Simulation summary

r²SCAN run on MoFeSi (space group Pnma) finished: shear modulus = 101 GPa, E = 260 GPa
r²SCAN run on MgAl2S4 (space group Pnma) finished: shear modulus = 39 GPa, E = 98 GPa
r2SCAN+rVV10 run on Nd5AsTe4 (space group R-3m) finished: shear modulus = 30 GPa, E = 79 GPa
r²SCAN run on Ca2LaRuO6 (space group P21) finished: shear modulus = 62 GPa, E = 161 GPa
r2SCAN+rVV10 run on CoSeCl (space group C2/m) finished: shear modulus = 23 GPa, E = 58 GPa
r²SCAN run on MgBe2Te3 (space group Cmc21) finished: shear modulus = 27 GPa, E = 69 GPa
r²SCAN run on LiCaAs (space group Pnma) finished: shear modulus = 37 GPa, E = 87 GPa
r²SCAN run on MnGaSn (space group I4/mmm) finished: shear modulus = 38 GPa, E = 96 GPa
r2SCAN+rVV10 run on Sr2Pd (space group C2/m) finished: shear modulus = 12 GPa, E = 31 GPa
r²SCAN run on LaAu (space group Cmcm) finished: shear modulus = 18 GPa, E = 49 GPa
r²SCAN run on OsB (space group P-6m2) finished: shear modulus = 233 GPa, E = 578 GPa
r²SCAN run on Zr2SnGe3 (space group Pmma) finished: shear modulus = 68 GPa, E = 169 GPa
r2SCAN+U run on CoPO4 (space group Cc) finished: shear modulus = 12 GPa, E = 29 GPa
r²SCAN run on D019 WIr3 (space group P63/mmc) finished: shear modulus = 211 GPa, E = 534 GPa
r2SCAN+rVV10 run on PmMgIn2 (space group P4/mmm) finished: shear modulus = 45 GPa, E = 108 GPa
r²SCAN run on Ni4P3S5 (space group R3) finished: shear modulus = 68 GPa, E = 169 GPa